Computed values

| formula | space group | case | functional | result | experiment |
|---|---|---|---|---|---|
| full-Heusler Na<sub>2</sub>TlSb | - | - | HSE06 | formation enthalpy -0.35 eV atom⁻¹ | - |
| tetragonal ThGeTe | I4/mmm, No. 139 | - | r2SCAN+D4 | average volume per atom 27.2 Å3/atom | - |
| RbGeBrF3 | Cm | - | r2SCAN | mass per unit volume 3.75 g/cm^3; decomposition energy ΔE<sub>d</sub> (compound minus competing phases) 42 meV per atom; energy of cohesion 3.79 eV atom⁻¹ | - |
| orthorhombic ReFeP | Pnma, No. 62 | - | r2SCAN+rVV10 | mass per unit volume 13.09 g/cm^3; decomposition energy ΔE<sub>d</sub> (compound minus competing phases) 42 meV per atom; energy of cohesion 5.78 eV atom⁻¹; D(E<sub>F</sub>) 0.27 per eV per atom | - |
| alpha-tellurium(I) iodide | - | - | r2SCAN+rVV10 | calculated bandgap 0.94 eV | optical gap = 1.32 eV (α, optical) |
| orthorhombic Zr<sub>2</sub>Be<sub>2</sub>SiB | Pmmm, No. 47 | no spin | r2SCAN | mass per unit volume 5.03 g/cm^3; energy of cohesion 5.67 eV atom⁻¹; D(E<sub>F</sub>) 0.253 per eV per atom | - |
| LaMg2Ni | Cmcm | - | r2SCAN | formation enthalpy -0.21 eV atom⁻¹ | - |
| rhombohedral Ba<sub>4</sub>ZrO<sub>6</sub> | R-3c, No. 167 | - | r2SCAN | formation enthalpy -3.10 eV atom⁻¹ | - |
| orthorhombic LaAcNi<sub>4</sub>P<sub>4</sub> | Cmmm, No. 65 | - | r2SCAN | net magnetization 0.00 Bohr magnetons per atom | - |
| tetragonal magnesium imide | P4/nmm, No. 129 | - | r2SCAN | net magnetization 0.00 Bohr magnetons per atom | - |
| orthorhombic InGa<sub>2</sub>AsP<sub>2</sub> | Imm2, No. 44 | - | r2SCAN+rVV10 | electron effective mass 0.10 m0 | - |
| tetragonal LuSc<sub>2</sub>Ru | I-42m, No. 121 | - | r2SCAN, from the Fermi surface | average plasma frequency 1.63 eV | - |
| tetragonal KLiO | P4/nmm, No. 129 | - | r2SCAN | net magnetization 0.00 Bohr magnetons per atom | - |
| tetragonal LiBaN | P4<sub>2</sub>/mmc, No. 131 | - | r2SCAN | mass per unit volume 4.25 g/cm^3; energy of cohesion 3.29 eV atom⁻¹; D(E<sub>F</sub>) 0.04 per eV per atom | - |
| Rb2Zn3Te2Se2 | C2 | - | HSE06 | calculated direct band gap 2.10 eV; mass per unit volume 4.75 g/cm^3; decomposition energy ΔE<sub>d</sub> (compound minus competing phases) 43 meV per atom | - |
| hexagonal lanthanum trichloride | - | - | r2SCAN+rVV10 | ε<sub>s</sub> 8.7 | static permittivity = 8.02 (hexagonal, single crystal, in the basal plane, 82 K, IR reststrahlen reflection fit) |